crystal; functional; remark; result
splitting of SiBr2CH3* into CH3* and SiBr2* on the NbSi2(10-12) surface with silicon as the outermost layer; harmonic transition-state theory on rev-vdW-DF2; this method missed its lab check on barriers; "log₁₀ of the forward rate constant k_f (s⁻¹) at 200 °C 1.7; log₁₀ of the forward rate constant k_f (s⁻¹) at 300 °C 3.5; log₁₀ of the forward rate constant k_f (s⁻¹) at 400 °C 4.8; common logarithm of the rate constant of the back reaction in s⁻¹ per site, at 300 °C and unit coverages 3.8"
elementary step MoCl4(ads) + H(ads) → MoCl3(ads) + HCl(ads) on the Si-terminated (110) surface of Mo3Si; harmonic transition-state theory on optB88-vdW//rev-vdW-DF2; "the same calculation in rev-vdW-DF2 missed its lab check on barriers; the saddle is only one stage's, and another may be higher; DFT didn't follow the whole path"; "log10 of the forward reaction rate per site in s⁻¹ at unit coverages and 200 °C 4.0; log10 of the forward reaction rate per site in s⁻¹ at unit coverages and 300 °C 5.7; log10 of the forward reaction rate per site in s⁻¹ at unit coverages and 400 °C 6.9; common logarithm of the rate constant of the back reaction in s⁻¹ per site, at 300 °C and unit coverages 7.5"
reaction Mo((CH3)3CN)(N(CH3)2)2* → Mo(N(CH3)2)2* + (CH3)3CN* on Mo(111); harmonic transition-state theory on rev-vdW-DF2; this method missed its lab check on barriers; "log₁₀ of the forward rate constant k_f (s⁻¹) at 200 °C 9.0; log₁₀ of the forward rate constant k_f (s⁻¹) at 300 °C 9.7; log₁₀ of the forward rate constant k_f (s⁻¹) at 400 °C 10.2"
the reaction Ta(CH3)3Cl* + Al(CH3)2Cl2* → Ta(CH3)4Cl* + Al(CH3)Cl2* on Al-terminated Al3Ta(110); harmonic transition-state theory on r2SCAN+rVV10//rev-vdW-DF2; "the same calculation in rev-vdW-DF2 missed its lab check on barriers; the saddle is only one stage's, and another may be higher; DFT didn't follow the whole path"; "log10 of the forward reaction rate per site in s⁻¹ at unit coverages and 200 °C -9.8; log10 of the forward reaction rate per site in s⁻¹ at unit coverages and 300 °C -6.2; log10 of the forward reaction rate per site in s⁻¹ at unit coverages and 400 °C -3.6; common logarithm of the rate constant of the back reaction in s⁻¹ per site, at 300 °C and unit coverages -1.0"